Computed values

compound  space group  system  method  remark  result
amorphous In-Ga-Zn-O (In:Ga:Zn = 2:3:1)  -  O atom (of a hydroxyl; neighbours Ga at 1.94 Å (which has 5 O), Zn at 2.04 Å (6 O); H at 0.981 Å; 0.98 Å from the defect) at interstitial H (charge -1; as a hydroxyl; nearest metals Ga at 2.4 Å, Zn at 2.6 Å, In at 2.8 Å, Ga at 3.0 Å and Ga at 3.1 Å)  r2SCAN ΔSCF  a learned potential made the glass; metals trap two of the electrons, and in HSE06 such forms are almost never as stable as charge +1; includes a lasting rearrangement of the glass; without the cell's charged background, about 0.2 eV higher per unit of positive charge  oxygen 1s core-level binding energy minus its mean value in the film without defects 0.68 eV
SiO2 on the polar faces of 4H-SiC  -  O atom (bonded to 1 Si at 1.60 Å and 1 Sb at 2.01 Å with an angle of 112°; bonded to the added Sb; 2.9 Å into the amorphous SiO2 from the interface at the Si face (0001) of 4H-SiC) at a Si dangling bond (backed by three O) with Sb in place of the Si (charge 0; 4.8 Å into the amorphous SiO2 from the interface at the Si face (0001) of 4H-SiC) in a stack  r2SCAN ΔSCF on HSE06 geometries  atoms' shifts narrowly missed their lab check; one small model of the interface  O 1s BE shift (reference: mean peak position inside the amorphous SiO2, defect absent) -1.20 eV
amorphous In-Ga-Zn oxide (In:Ga:Zn = 5:1:3)  -  O atom (neighbours Zn at 2.00 Å (which has 4 O), In at 2.11 Å (5 O), Zn at 2.15 Å (4 O), In at 2.22 Å (5 O); 3.76 Å from the defect) at an O vacancy holding one H (charge -1; as H on metal; the missing O was bonded to 2 In and 2 Zn; nearest metals In at 1.6 Å, In at 2.0 Å, Zn at 2.1 Å, Zn at 3.2 Å and Zn at 3.5 Å)  LAK ΔSCF on r2SCAN geometries  not checked against measurements; a learned potential made the glass; metals trap two of the electrons, and in HSE06 such forms are almost never as stable as charge +1; without the cell's charged background, about 0.2 eV higher per unit of positive charge  oxygen 1s core-level binding energy minus its mean value in the film without defects 0.25 eV
amorphous GaZnO_x (Ga/Zn = 2/1)  -  O atom (neighbours Ga at 1.81 Å (which has 4 O), Zn at 1.90 Å (4 O), Zn at 1.90 Å (4 O); 3.13 Å from the defect) at an O vacancy (charge +2; the missing O was bonded to 2 Ga and 2 Zn; nearest metals Ga at 2.1 Å, Zn at 2.2 Å, Ga at 2.4 Å, Ga at 3.5 Å and Zn at 3.5 Å)  r2SCAN ΔSCF  not checked against measurements; a learned potential made the glass; includes a lasting rearrangement of the glass; without the cell's charged background, about 0.2 eV higher per unit of positive charge  oxygen 1s core-level binding energy minus its mean value in the film without defects -0.49 eV
amorphous In-Ga-Zn oxide (In:Ga:Zn = 2:1:3)  -  O atom (neighbours Zn at 2.03 Å (which has 4 O), In at 2.10 Å (5 O), Zn at 2.17 Å (5 O), In at 2.17 Å (6 O); 3.36 Å from the defect) at an O vacancy (charge 0; the missing O was bonded to 2 In and 2 Zn; nearest metals Zn at 1.4 Å, In at 1.8 Å, Zn at 1.9 Å, In at 2.5 Å and In at 3.5 Å)  HSE06 ΔSCF on r2SCAN geometries  not checked against measurements; a learned potential made the glass  oxygen 1s core-level binding energy minus its mean value in the film without defects -0.36 eV
cubic Y2O3  -  F at the O position paired with Zr at the Y position (F_O–Zr_Y), charge 0, on the Y site with 6 O at 2.25 to 2.33 Å, atom: O with 1 Zr at 2.07 Å and 3 Y at 2.28 to 2.35 Å, 2.1 Å from the defect  r2SCAN ΔSCF  such values missed their lab check  ΔBE(O 1s) vs. defect-free bulk 0.25 eV; O 1s BE shift due to initial-state effects, relative to the perfect lattice 0.36 eV; final-state term of the O 1s CLS (referenced to the defect-free bulk) -0.11 eV
β-Ga2O3  C2/m  In on Ga's site next to interstitial H, charge +1, on the Ga site with 6 O at 1.94 to 2.07 Å, atom: O with 1 H at 1.00 Å, 2 Ga at 1.93 to 2.12 Å and 1 In at 2.26 Å, 1.0 Å from the defect  r2SCAN ΔSCF  such values missed their lab check  O 1s BE shift referenced to the same crystallographic site in the pristine host 2.39 eV; O 1s core-level binding energy shift relative to the average over O sites in the perfect crystal 2.17 eV; O 1s initial-state CLS vs. the equivalent site in defect-free bulk 2.02 eV; core-hole screening component of the oxygen 1s XPS chemical shift vs. the same crystallographic site in the defect-free crystal 0.37 eV
baddeleyite-type HfO2  -  La at the Hf position paired with interstitial H (La_Hf–H_i), charge 0, atom: O with 1 H at 0.98 Å, 2 Hf at 2.18 to 2.20 Å, 1 La at 2.50 Å and 1 O at 2.57 Å, 1.0 Å from the defect  PBEsol ΔSCF on r2SCAN geometries  such values missed their lab check  O 1s BE shift referenced to the same crystallographic site in the pristine host 1.80 eV; O 1s core-level binding energy shift relative to the average over O sites in the perfect crystal 1.56 eV
m-HfO2(010) between Pt(111) electrodes  -  O atom (bonded to 3 Hf at 1.98 to 2.17 Å; 3.7 Å from the defect's centre; 4.4 Å into the monoclinic HfO2(010) from the electrode's outer plane) at C on O's site (1.3 Å outside the electrode's outer plane) in a stack  LAK ΔSCF on r2SCAN geometries  atoms' shifts narrowly missed their lab check; one small model of the interface; atoms move off their sites; the shift's zero is unsure by a few tenths of an eV  O 1s CLS vs. the average BE 3–5.5 Å from the metal in defect-free m-HfO2(010) -0.02 eV
HfO2 (monoclinic, (001) orientation) on SiO2 (amorphous)  -  O atom (bonded to 4 Hf at 2.08 to 2.29 Å; 2.5 Å from the defect's centre; 2.5 Å into the monoclinic HfO2 from the interface) at an O vacancy (charge 0; 3.4 Å into the monoclinic HfO2 from the interface) in a stack  PBEsol ΔSCF on HSE06 geometries  atoms' shifts narrowly missed their lab check; one small model of the interface  O 1s binding energy shift with respect to the same atom without the defect 0.08 eV; O 1s initial-state shift referenced to the same atom without the defect 0.18 eV; O 1s ΔBE, final-state part (with defect minus without, same atom) -0.10 eV
bare TiN(100) surface  -  O atom (bonded to C, and to Ti of the surface; one of 2 alike) of intact adsorbed RuCpEt(CO)2, coverage 0.86 per nm²  r2SCAN ΔSCF on r2SCAN+rVV10 geometries  not checked against measurements  core-level O 1s binding-energy shift (relative to O bonded to C in gaseous RuCpEt(CO)2, after adding the adsorbate-free surface's work function) -3.94 eV; initial-state part of the O 1s shift (relative to O bonded to C in gaseous RuCpEt(CO)2, after adding the adsorbate-free surface's work function) -1.48 eV; final-state (screening) part of the O 1s shift (relative to O bonded to C in gaseous RuCpEt(CO)2, after adding the adsorbate-free surface's work function) -2.46 eV
distorted cubic TaN(100) without adsorbates  -  O atom (bonded to H, and to Ta of the surface) of intact adsorbed OH, coverage 0.65 per nm²  RPBE ΔSCF on r2SCAN+rVV10 geometries  not checked against measurements; the thin slab distorts; the surface is metastable, as it has a lower form; the slab is probably too thin, so it may be 0.4 eV off  XPS chemical shift of O 1s vs. O bonded to 2 H in H2O(g) (adsorbate-free surface work function added) -5.36 eV
pristine Rh(111)  -  O atom (bonded to C; O-C 1.18 Å; one of 4 alike) of intact adsorbed dicobalt hexacarbonyl tert-butylacetylene, coverage 1.01 per nm²  PBEsol ΔSCF on r2SCAN+rVV10 geometries  not checked against measurements; partly dissociated, with a bond stretched by over 18%; at best metastable, as a reacted form is lower  ΔEB(O 1s) + Φ(adsorbate-free surface), relative to gaseous Co2(CO)6(HC≡CtBu), O bonded to C -3.26 eV
gaseous trifluoroacetic acid (CF3COOH)  -  O atom (bonded to C), isolated molecule  CCSD(T) with a fixed core hole on r2SCAN+rVV10 geometries  -  XPS chemical shift of O 1s vs. O bonded to 2 H in H2O(g) -0.29 eV
adsorbate-free hexagonal La2O3(0001)  -  O atom (bonded to C, and to La of the surface; accepting an H bond from O) of intact adsorbed acetylacetone (enol), coverage 0.83 per nm²  r2SCAN ΔSCF on r2SCAN+rVV10 geometries  its lab check passed, but had no case like this; the substrate's O line converged slowly; at best metastable, as a reacted form is lower; a little less sure, as it converged slowly  XPS chemical shift of O 1s from the substrate component 2.25 eV; final-state (screening) contribution to the O 1s binding energy shift from the substrate line 1.14 eV
amorphous GaZnO_x (Ga/Zn = 5/1)  -  O atom (of a hydroxyl; neighbours Ga at 1.89 Å (which has 4 O), Ga at 1.90 Å (4 O); H at 0.991 Å; 0.99 Å from the defect) at interstitial H (charge +1; as a hydroxyl; nearest metals Ga at 2.4 Å, Ga at 2.5 Å, Ga at 2.7 Å, Ga at 3.1 Å and Ga at 3.4 Å)  LAK ΔSCF on r2SCAN geometries  a learned potential made the glass; includes a lasting rearrangement of the glass; without the cell's charged background, about 0.2 eV higher per unit of positive charge  oxygen 1s core-level binding energy minus its mean value in the film without defects 1.99 eV
amorphous Si3N4 with 4.3 NH2 and 4.3 NH per nm²  -  O atom (in a molecule with no bond to the surface; bonded to H and C; donating an H bond to N) of intact adsorbed iPrOH, coverage 0.86 per nm²  r2SCAN ΔSCF on r2SCAN+rVV10 geometries  not checked against measurements; one small patch, and a learned potential made the glass; the surface is metastable, as it has a lower form  O 1s CLS relative to the O bonded to H and C in gas-phase isopropanol (iPrOH) -2.29 eV; initial-state part of the O 1s shift (relative to O bonded to H and C in gaseous iPrOH) -0.63 eV; final-state (screening) part of the O 1s shift (relative to O bonded to H and C in gaseous iPrOH) -1.66 eV
amorphous In-Ga-Zn-O (In:Ga:Zn = 10:1:1)  -  O atom (neighbours Ga at 2.06 Å (which has 4 O), In at 2.18 Å (5 O), In at 2.18 Å (6 O), In at 2.21 Å (6 O); 3.72 Å from the defect) at an O vacancy holding one H (charge -1; as H on metal; the missing O was bonded to 4 In; nearest metals In at 2.0 Å, In at 2.5 Å, In at 2.5 Å, Ga at 2.7 Å and In at 3.2 Å)  LAK ΔSCF on r2SCAN geometries  not checked against measurements; a learned potential made the glass; it may ionize in a larger cell; metals trap two of the electrons, and in HSE06 such forms are almost never as stable as charge +1; includes a lasting rearrangement of the glass; without the cell's charged background, about 0.2 eV higher per unit of positive charge  oxygen 1s core-level binding energy minus its mean value in the film without defects 0.23 eV
m-HfO2(010) between two Mo(110) contacts (5.6 extra O/nm²)  -  O atom (bonded to 4 Hf at 2.12 to 2.21 Å; 2.6 Å from the defect's centre; 4.2 Å into the monoclinic HfO2(010) from the electrode's outer plane) at N on O's site (4.5 Å into the monoclinic HfO2(010) from the electrode's outer plane) in a stack  r2SCAN ΔSCF  atoms' shifts narrowly missed their lab check; one small model of the interface  O 1s binding energy shift with respect to the same atom without the defect -0.22 eV
Si(110)/SiO2/HfO2 stack  -  O atom (bonded to 3 Hf at 2.01 to 2.04 Å; 2.2 Å from the defect's centre; 1.3 Å into the amorphous HfO2 from the SiO2/HfO2 interface nearest the channel's upper face) at an O vacancy (charge 0; 0.6 Å into the amorphous SiO2 from the SiO2/HfO2 interface nearest the channel's upper face) in a stack  PBEsol ΔSCF on HSE06 geometries  atoms' shifts narrowly missed their lab check; one small model of the interface  O 1s binding energy shift with respect to the same atom without the defect 0.23 eV; O 1s initial-state shift referenced to the same atom without the defect 0.30 eV; O 1s ΔBE, final-state part (with defect minus without, same atom) -0.07 eV
amorphous Al2O3 on amorphous InGaZnO4  -  O atom (bonded to 1 H at 1.00 Å and 3 Ga at 1.95 to 2.12 Å; bonded to the added H; 4.1 Å into the amorphous InGaZnO4 from the interface) at N on O's site with added H (charge +6; 3.7 Å into the amorphous InGaZnO4 from the interface) in a stack  r2SCAN ΔSCF on HSE06 geometries  atoms' shifts narrowly missed their lab check; one small model of the interface; includes a wider rearrangement of the stack; an unsure alignment; atoms move off their sites  O 1s BE shift (reference: mean peak position inside the amorphous InGaZnO4, defect absent) 3.47 eV
amorphous InGaO_x (In/Ga = 1/2)  -  O atom (neighbours Ga at 1.84 Å (which has 4 O), Ga at 1.90 Å (5 O), Ga at 1.98 Å (5 O); 2.42 Å from the defect) at an O vacancy with two H 3.5 and 4.1 Å away (charge 0; as two H on metals; the missing O was bonded to 1 In and 2 Ga; the metals nearest to the vacant site are Ga at 2.0 Å, In at 2.0 Å, Ga at 2.3 Å, In at 3.0 Å and In at 3.5 Å)  LAK ΔSCF on r2SCAN geometries  not checked against measurements; a learned potential made the glass  oxygen 1s core-level binding energy minus its mean value in the film without defects -0.34 eV
a-HfO2/a-In2O3 stack  -  O atom (bonded to 1 H at 1.01 Å and 3 In at 2.18 to 2.28 Å; bonded to the added H; 3.8 Å into the amorphous In2O3 from the interface) at an In vacancy with added 3 H (charge 0; 3.4 Å into the amorphous In2O3 from the interface) in a stack  r2SCAN ΔSCF on HSE06 geometries  atoms' shifts narrowly missed their lab check; one small model of the interface; includes a wider rearrangement of the stack  O 1s BE shift (reference: mean peak position inside the amorphous In2O3, defect absent) 1.04 eV
bare Al(111)  -  O atom (bonded to H and C, and to Al of the surface) of intact adsorbed hexafluoroacetylacetone (enol), coverage 0.91 per nm²  r2SCAN ΔSCF on r2SCAN+rVV10 geometries  not checked against measurements  core-level O 1s binding-energy shift (relative to O bonded to H and C in gaseous Hhfac, after adding the adsorbate-free surface's work function) -2.51 eV; initial-state part of the O 1s shift (relative to O bonded to H and C in gaseous Hhfac, after adding the adsorbate-free surface's work function) 0.00 eV; final-state (screening) part of the O 1s shift (relative to O bonded to H and C in gaseous Hhfac, after adding the adsorbate-free surface's work function) -2.51 eV